| Formula | System | Theory | Remark | Result |
|---|---|---|---|---|
| bare monoclinic HfO2(-111) | O atom (in C9H21O3Ti; bonded to C and Ti) of the adsorbed product of the step Ti(OiPr)4 → Ti(OiPr)3* + OiPr*, coverage 0.76 per nm² | r²SCAN ΔSCF on r²SCAN+rVV10 geometries | not checked against measurements; the product may have lower forms | core-level O 1s binding-energy shift relative to O bonded to C and Ti in gaseous Ti(OiPr)4 0.37 eV; initial-state part of the O 1s shift (relative to O bonded to C and Ti in gaseous Ti(OiPr)4) 1.51 eV; final-state (screening) part of the O 1s shift (relative to O bonded to C and Ti in gaseous Ti(OiPr)4) -1.14 eV |
| initially bare anatase TiO2(001), after replacing 5.5 O per nm² by 2 Br each | reaction O(surface) + 2 HBr(g) → 2 Br(surface) + H2O(g), 1.28 nm² cell | r²SCAN+rVV10 | not checked against measurements; a rebuilt layer, which a real surface needn't reach; the starting surface has a lower form | mean differential reaction energy over the range from zero to this coverage -1.21 eV; average reaction energy from 3.1 per nm² to this coverage -0.36 eV |
| gaseous SiHMe2Cl | name: chlorodimethylsilane | binary-encounter-Bethe (BEB) theory on G0W0 levels//ωB97X-D3(BJ) | this method missed its lab check | total electron-impact ionization cross section at the peak 13.4 Å² |
| corundum (Al2O3) | C_{O}-V_{O} complex, spin-polarized, total moment 1 μB at charge state +1 and 0 μB at charge state 0, not the lowest-energy structure but a metastable one at charge state +1 | DD-r²SCAN | - | mass-weighted atomic displacement between the relaxed +1 and 0 charge states 1.51 amu^½ Å; largest shift in atomic position between the relaxed +1 and 0 charge states 0.15 Å |
| HCOOH adsorbed on Ru(10-15) precovered with 1.2 dmbd per nm² | 1.69 nm² cell, dmbd: 2,3-dimethylbutadiene | rev-vdW-DF2 | this method missed its lab check on clean surfaces; an adsorbed state may be short-lived; the clean surface's cell may differ in width | ΔE_ads relative to the clean surface (positive = weaker adsorption) -0.02 eV |
| a-Ga-Zn-O (cation ratio Ga:Zn = 2:1) | O atom (bonded to 1 Ga and 2 Zn; 3.24 Å from the defect) at an O vacancy (charge 0; the missing O was bonded to 2 Ga and 1 Zn; nearest metals Ga at 1.5 Å, Ga at 1.7 Å, Zn at 2.6 Å, Zn at 3.2 Å and Ga at 3.6 Å) | r2SCAN | such values missed their lab check; a learned potential made the glass | ¹⁷O quadrupolar coupling constant C_Q 5.50 MHz; EFG asymmetry parameter η 0.09 |
| interstitial H in a-InGaZnO4 at a reduced density of 4.75 g/cm³ | sample #8, 168 atoms | r²SCAN + transition-state theory | a learned potential made the glass; the activation energy is too high, to judge by measurements | log10 of the frequency factor D0 for diffusion in cm²/s, charge +1, 100–400 °C -1.6 |
| (10-14) facet of MnCl2 | reaction Mn(NMe2)* + Cl* + HNMe2(g) → Mn(NMe2)2* + HCl(g) at a top Mn atom (originally bonded to 5 Cl), in-plane supercell area: 1.58 nm2 | RPBE//r²SCAN+rVV10 | not checked against measurements | reaction energy of the ligand uptake step 1.49 eV |